First-principles data

Q: What does scalar-relativistic ωB97M-V give for an isolated pair of neutral Xe and Cs atoms (lowest electronic state found, relative to the separate atoms) (remark: not checked against measurements)?
A: The interaction energy ΔE_int at 0.35 Å is 10502.3 eV, the interaction energy ΔE_int at 0.4 Å is 7304.9 eV, the interaction energy ΔE_int at 0.45 Å is 5236.5 eV, the interaction energy ΔE_int at 0.5 Å is 3834.9 eV, the interaction energy ΔE_int at 0.6 Å is 2118.6 eV and the interaction energy ΔE_int at 0.7 Å is 1291.7 eV.

Task: estimate the ωB97M-V/SMD//B3LYP-D4 result for the aqueous cleavage of the Si-O bond of Si(CH3)3-OSi(OH)3 (a cluster model of a silylated oxide or low-k film) by water (3 further explicit waters, in pure water, direct path with no adduct) (remark: this method missed its lab check).
Answer: gas-phase electronic contribution to the activation free energy at 25 °C 129.7 kJ/mol, continuum solvation component of the Gibbs free energy barrier at 25 °C -37.9 kJ/mol, ΔZPE‡ at 25 °C 7.9 kJ/mol, thermal contribution to the activation enthalpy (excluding zero-point energy) at 25 °C 0.8 kJ/mol and entropic barrier −TΔS‡ at 25 °C 44.0 kJ/mol

Task: estimate the r²SCAN with half a core hole result for an O atom (neighbours Ga at 1.86 Å (which has 4 O), In at 2.10 Å (6 O), In at 2.11 Å (6 O)) in amorphous phase of In-Ga-Zn-O with 4:2:3 cation stoichiometry (defect-free, quenched sample 3, rearranged to a lower form, 1 eV broadening, energy scale calibrated to ZnO's measured peak) (remark: not checked against measurements; a learned potential made the glass).
Answer: peak absorption cross section at the oxygen K edge (1st peak out of 2) 0.90 Mb and O K-edge XANES peak height (absolute cross section, 2nd of 2 peaks) 1.14 Mb

Q: What does PBEsol ΔSCF on r²SCAN+rVV10 geometries give for a Ta atom (in C8H24N4Ta; bonded to 4 N, and to Co and Si of the surface) of reacted Ta(NMe2)5 (split into C8H24N4Ta (on Co and Si) and C2H6N (on Si)) on (111)-oriented CoSi2 with a bare surface ending in the atomic planes Si, Co, Si (coverage 0.91 per nm²) (remark: its lab check passed, but had no case like this; its calibration, in a metal, may not carry over; other products may be lower; less sure for a transition metal in a compound)?
A: The EB(Ta 4f7/2) (EF = 0, calibrated to one experimental line) is 23.88 eV.

Q: What does PBEsol on r²SCAN+rVV10 geometries give for KNbO3 with the perovskite structure ((001) film at +3% biaxial strain, space group Amm2, pseudocubic axes a ≤ b) (remark: not checked against measurements)?
A: The mean Born dynamical charge of oxygen in the a direction is -2.57 e, the mean Born effective charge Z*bb of O is -2.57 e and the average dynamical effective charge of oxygen in the c direction is -3.21 e.

Task: estimate the ωB97M-V//ωB97X-D3(BJ) result for the gas-phase dissociation MnMe(CO)3⁺ → MnMe(CO)2 + CO⁺ (remark: not checked against measurements; far from the other functionals; a ground state's spin is unsure).
Answer: dissociation energy at 0 K 8.41 eV

Q: What does r²SCAN-D4//ωB97X-D3(BJ) give for gaseous CF3NF2 (name: pentafluoromethylamine) (remark: this method's mean absolute error is over its lab check's limit)?
A: The vertical ionisation energy (VIE) is 12.05 eV.

Task: estimate the optB88-vdW//rev-vdW-DF2 result for the loss of one I atom from adsorbed AlClI2 to the Al/Ir-terminated IrAl(110) surface, leaving AlClI* and I* (remark: the same calculation in rev-vdW-DF2 missed its lab check).
Answer: transition-state energy relative to the adsorbed reactant 0.05 eV and transition-state energy relative to the gas-phase reactant -3.08 eV

Task: estimate the HSE06 (partly with r²SCAN force constants) + T-matrix and Boltzmann transport result for Mg on C's site in C [Fd-3m] (charge +1, 3 unpaired electrons, no free-carrier scattering) (remark: the same calculation in r2SCAN missed its lab check on dopants that give free carriers; leaves out scattering by the defect's spin or reorientation; rough, as it's largely extrapolated to long waves; from a small supercell, whose images affect the defect strongly).
Answer: κph (T = 300 K, n_def = 1 × 10²¹ cm⁻³) 203 W/mK

Task: estimate the PW6B95-D3(BJ)//ωB97X-D3(BJ) result for the reactant complex of the gas-phase reaction Hf(CH3O)(MeCp)2(CH3) + B(OH)(OSiH3)2 → Hf(OB(OSiH3)2)(MeCp)2(CH3) + CH3OH (singlet; second reactant: a molecular model of boron's hydroxyl; surface modeled: silica) (remark: not checked against measurements).
Answer: ΔH(298 K) relative to separated reactants -41.5 kJ/mol

Task: estimate the DFT-HSE06 result for O-vacancy defect in amorphous Ga2O3 (180-atom sample no. 7) (remark: a learned potential made the glass; not checked against measurements; corrected for the glass's own relaxation).
Answer: long-range migration enthalpy Em from the ground-state site, q = +2 1.64 eV

Q: What does transition-state theory on RPBE//r²SCAN+rVV10 give for the reaction O-H* + O-Hf(C5H5)(NMe2)2* → (O)2Hf(C5H5)(NMe2)* + HNMe2 (later ligand exchange; following O-H* + HfCp(NMe2)3 → O-Hf(C5H5)(NMe2)2* + HNMe2; the grafted Hf is bonded to one O and one OH of the surface) on hydroxylated h-La2O3(0001) with 10.0 OH/nm² (1.20 nm² cell) (remark: r2SCAN+rVV10 missed its lab check on barriers; the products lie above the transition state)?
A: The log k (base 10, s⁻¹), 100 °C is 10.1, the log k (base 10, s⁻¹), 200 °C is 10.7, the log k (base 10, s⁻¹), 300 °C is 11.1 and the log k (base 10, s⁻¹), 400 °C is 11.3.

Q: What does LDA on r²SCAN+rVV10 geometries give for a free-standing (-101) film of 8 cation layers cut from monoclinic (P21/c) Hf0.5Zr0.5O2 (Hf and Zr in alternate planes, with 2 H2O taken up on each face per 35 Å² cell) (remark: not checked against measurements)?
A: The E − E_ref (ref.: bulk monoclinic P21/c with isolated H2O at 0 K) is -10.3 meV per cation.

Q: What does ωB97M(2)//PBE0-D3(BJ) give for the gas-phase reaction Al(NH2)2(NMe2) → Al(NH2)(NMe2) + NH2 (remark: not checked against measurements)?
A: The bond dissociation enthalpy, ΔH_298 is 448.2 kJ/mol.

Task: estimate the DFT-r2SCAN result for Sc_Au at the unstable stacking fault along the 1/6[11-2] slip path on (111) in Au [Fm-3m] (remark: not checked against measurements).
Answer: segregation energy at the site closest to the fault plane (negative = bound) 0.048 eV, E_seg at the most stable site near the fault, negative for binding -0.009 eV and change in fault energy per 1% of sites, estimated for a dilute random solid solution 2.6 mJ/m²

Q: What does transition-state theory on r²SCAN+rVV10 give for MoO2Cl2 adsorbed on a full inhibitor layer of butanoic acid (bound by nPrCOOH → C4H7O* + O* + ½ H2; 3.9 per nm²) on Mo(110) (clean surface) (1.54 nm² cell) (remark: not checked against measurements; it binds more strongly between the inhibitors; the inhibitors move aside, over an unknown barrier; with estimated vibrations)?
A: The Arrhenius activation energy Ea,des for desorption of the intact molecule, T = 400 °C is 1.31 eV, the log10 of the frequency factor for molecular desorption in s⁻¹ at 400 °C is 18.2, the log10 k_des (k_des in s⁻¹) for desorption of the intact molecule at 250 °C is 5.5, the log10 k_des (k_des in s⁻¹) for desorption of the intact molecule at 400 °C is 8.4 and the log10 k_des (k_des in s⁻¹) for desorption of the intact molecule at 550 °C is 10.1.

Task: estimate the r²SCAN-D4/SMD//B3LYP-D4 result for H3O⁺-mediated Si–N hydrolysis in the SiN_x cluster model Si(NH2)2F-NHSiH3 in aqueous acid (3 further explicit waters, etchant at 1 mol/L, associative path) (remark: this method missed its lab check; the change with temperature is unreliable; probably overstates the barrier, as another protonated group would leave first; ωB97M-V's Si-N barriers are far below those from measured etch rates).
Answer: per-bond log10 TST rate (rate in s⁻¹) for 1 M etchant at T = 80 °C 9.0 and per-bond log10 TST rate (rate in s⁻¹) for 1 M etchant at T = 160 °C 8.7

Q: What does HSE06 ΔSCF on r²SCAN+rVV10 geometries give for a Si atom (in a molecule with no bond to the surface; bonded to 3 O and C) of intact adsorbed SiPh(OMe)3 on (101)-oriented α-cristobalite SiO2 with a single-silanol surface concentration of 4.9 × 10¹⁴ cm⁻² (coverage 0.61 per nm²) (remark: its lab check passed, but had no case like this)?
A: The Si 2p3/2 BE (vs. E_vac of the adsorbate-free surface, one-point calibration to experiment) is 108.10 eV and the XPS chemical shift of Si 2p3/2 from the substrate component is -0.60 eV.

Q: What does DFT-r2SCAN give for an O atom (bonded to 2 In, 1 Ga and 1 Zn; 3.26 Å from the defect) at interstitial H (charge +1; as a hydroxyl; nearest metals Zn at 2.5 Å, Ga at 2.5 Å, In at 2.6 Å, In at 3.4 Å and In at 3.4 Å) in InGaZnO4 (amorphous) (remark: such values missed their lab check; a learned potential made the glass)?
A: The ¹⁷O quadrupolar coupling constant C_Q is -3.64 MHz and the electric field gradient asymmetry parameter is 0.74.

Q: What does DFT-r2SCAN give for an O atom (bonded to 3 In and 1 Zn; 3.34 Å from the defect) at an O vacancy holding one H (charge +1; as H on metal; the missing O was bonded to 1 In and 3 Zn; nearest metals Zn at 1.7 Å, In at 2.2 Å, Zn at 2.4 Å, Zn at 2.5 Å and In at 3.3 Å) in amorphous In-Zn oxide (In:Zn = 1:1) (remark: not checked against measurements; a learned potential made the glass; without the cell's charged background, about 0.2 eV higher per unit of positive charge; with the core hole its sign may differ)?
A: The initial-state contribution to the O 1s binding energy shift from the average over O atoms in the defect-free film is 0.31 eV and the initial-state O 1s core-level binding energy shift relative to the same atom in the defect-free structure is -0.01 eV.

Q: What does B2GP-PLYP-D3(BJ)//ωB97X-D3(BJ) give for the gas-phase dissociative electron attachment e⁻ + Ti(NCO)(OMe)3 → Ti(NCO)(OMe)2 + OCH3⁻ (remark: not checked against measurements)?
A: The Eth (thermochemical, 0 K) is 2.69 eV.

Task: estimate the ωB97M-V//r²SCAN+rVV10 result for bis(ethylcyclopentadienyl)ruthenium adsorbed on unpassivated a-Al2O3 slab without adsorbates (1.11 nm² cell) (remark: not checked against measurements; includes a rearrangement of the surface; one patch of a glass that a learned potential made).
Answer: molecular adsorption energy, E(surface + molecule) − E(surface) − E(molecule) -1.75 eV

Task: estimate the ωB97M-V//ωB97X-D3(BJ) result for the O2CH-loss channel giving rearranged [Mo(O2CH)2]⁻ in gas-phase DEA to Mo(O2CH)3 (remark: not checked against measurements; a ground state's spin is unsure).
Answer: Eth (thermochemical, 0 K) 3.63 eV

Task: estimate the LAK on r²SCAN geometries result for an O atom (bonded to 1 In and 2 Ga at 1.81 to 2.30 Å) in amorphous In-Ga mixed oxide with a molar In-to-Ga ratio of 1:1 (defect-free, quenched sample 2) (remark: such values missed their lab check; a learned potential made the glass).
Answer: ¹⁷O quadrupolar coupling constant C_Q 5.87 MHz